DFT results

With GGA-PBE, we obtain for CuPt-ordered Ga$_2$PAs a formation energy of -0.38 eV/atom.
Calculations on O6 Sr2 Ti1 Zr1 (Pmm2) with GGA-PBEsol yield a formation energy of -3.29 eV/atom.
With PBE+D3(BJ), we obtain for Zr2SeTe3 (P3m1) a formation energy of -0.87 eV/atom.
Calculations on Be1 Cd3 Hg3 S7 (R3m) with PET-OMat-S (machine-learned potential) yield a formation energy of -0.41 eV/atom.
Calculations on a sheet of Cu1 O2 Sn1 with MACE-MPA-0 (machine-learned potential) yield a formation energy of -0.97 eV/atom.
With DFT-LDA, we obtain for Al3 Ga5 S8 (P3m1) a formation energy of -0.82 eV/atom.
Calculations on anti-NiAs-type NbN (input structure in space group P63/mmc) with GGA-PBE yield a formation energy of -1.15 eV/atom. In the lab, NbN (phase not stated) shows a formation enthalpy of -237.7 kJ/mol (298 K).
Calculations on Ag1 Na1 O1 (F$\bar{4}$3m) with r2SCAN meta-GGA yield a formation energy of -0.65 eV/atom.
With GGA-PBE, we obtain for In1 Pb5 Y2 (I4/mmm) a formation energy of -0.32 eV/atom.
Calculations on Ag1 Au4 Ni1 Sn6 (P3m1) with GGA-PBE (remark: doubtful: it includes the strain energy of another functional's geometry) yield a formation energy of -0.10 eV/atom.
Calculations on SnSi3O8 (Cmmm) with GGA-PBEsol yield a formation energy of -2.43 eV/atom.
Calculations on C1 Hf2 N2 Nb1 (Imm2) with GGA-PBEsol yield a formation energy of -1.50 eV/atom.
Calculations on Co1 Gd10 Sn3 (P6$_3$/mmc) with PBE+U yield a formation energy of -0.37 eV/atom.
With DFT-LDA, we obtain for As5 In6 N1 (P31m) a formation energy of -0.16 eV/atom.
With r2SCAN meta-GGA, we obtain for Re1 S4 Ta1 (P$\bar{6}$m2) (remark: doubtful: it includes the strain energy of another functional's geometry) a formation energy of -0.78 eV/atom.
With GGA-PBE, we obtain for MnFe2CoB2 (Cm) a formation energy of -0.31 eV/atom.
Calculations on As2 P1 Sc2 Tl1 (P$\bar{6}$m2) with GGA-PBEsol yield a formation energy of -0.41 eV/atom.
With PET-OMat-S (machine-learned potential), we obtain for In5GaSb6 (P3m1) a formation energy of -0.11 eV/atom.
Calculations on As4 C1 Zr4 (I4/mmm) with GGA-PBEsol yield a formation energy of -0.36 eV/atom.
Calculations on Bi1 Li1 Pd1 Rh1 (F$\bar{4}$3m) with PET-OMAD-S (machine-learned potential) yield a formation energy of -0.32 eV/atom.
With DFT-LDA, we obtain for cubic MoC (Fm$\bar{3}$m) a formation energy of 0.08 eV/atom. Measurements on MoC (phase not stated) find a formation enthalpy of -2 kcal/mol (298 K).
Calculations on O6 Pb2 Sn1 Zr1 (P4/mmm) with GGA-PBEsol yield a formation energy of -1.98 eV/atom.
With MACE-MPA-0 (machine-learned potential), we obtain for As1 S4 Ta1 (Cmmm) a formation energy of -0.43 eV/atom.
Calculations on Pb1 S1 Se1 Sn1 (Pmm2) with GGA-PBE yield a formation energy of -0.48 eV/atom.